Calculated properties

RbPt3 [Pmmn, no. 59] by DFT (r2SCAN) -> real permittivity ε′ at 633 nm -9.5, optical dielectric constant (imaginary part, 633 nm) 9.7
Ta5VFe4 [P4/mmm, no. 123] by DFT (r2SCAN) -> real permittivity ε′ at 633 nm 2.7, optical dielectric constant (imaginary part, 633 nm) 26
V2NiRh [P4/mmm, no. 123] by DFT (r2SCAN) -> real permittivity ε′ at 633 nm -8.5, optical dielectric constant (imaginary part, 633 nm) 38
Ca3Mg [P4/mmm, no. 123] by DFT (r2SCAN) -> real permittivity ε′ at 633 nm -8.3, optical dielectric constant (imaginary part, 633 nm) 5.0
Pd4Pt3Cu2 [C2/m, no. 12] by DFT (r2SCAN) -> real permittivity ε′ at 633 nm -15, optical dielectric constant (imaginary part, 633 nm) 21
Zr3Co2Ru [P4/mmm] by DFT (r2SCAN) -> real permittivity ε′ at 633 nm 8.4, optical dielectric constant (imaginary part, 633 nm) 20
ZnIn5 [C2/m] by DFT (r2SCAN) -> real permittivity ε′ at 633 nm -43, optical dielectric constant (imaginary part, 633 nm) 17
Sc11Ag4Al9 [Cmmm] by DFT (r2SCAN) -> real permittivity ε′ at 633 nm -1.2, optical dielectric constant (imaginary part, 633 nm) 24
Ni2Ga [P63/mmc, no. 194] by DFT (r2SCAN) -> real permittivity ε′ at 633 nm -7.0, optical dielectric constant (imaginary part, 633 nm) 12
Mg5AgIn4 [P4/mmm, no. 123] by DFT (r2SCAN) -> real permittivity ε′ at 633 nm -31, optical dielectric constant (imaginary part, 633 nm) 16
NpB6 (neptunium hexaboride) [Pm-3m, no. 221] by DFT (r2SCAN) -> real permittivity ε′ at 633 nm 1.7, optical dielectric constant (imaginary part, 633 nm) 14
CaY2Zn4Si4 [Immm, no. 71] by DFT (r2SCAN) -> real permittivity ε′ at 633 nm 6.6, optical dielectric constant (imaginary part, 633 nm) 19
Mg2TiAl5 [I4/mmm, no. 139] by DFT (r2SCAN) -> real permittivity ε′ at 633 nm -4.0, optical dielectric constant (imaginary part, 633 nm) 35
Ta2AuAl [Pmmm] by DFT (r2SCAN) -> real permittivity ε′ at 633 nm -0.15, optical dielectric constant (imaginary part, 633 nm) 21
ZrNb2 [I4/mmm, no. 139] by DFT (r2SCAN) -> real permittivity ε′ at 633 nm -7.2, optical dielectric constant (imaginary part, 633 nm) 21
Mg12ZnIn3 [P4/mmm] by DFT (r2SCAN) -> real permittivity ε′ at 633 nm -28, optical dielectric constant (imaginary part, 633 nm) 13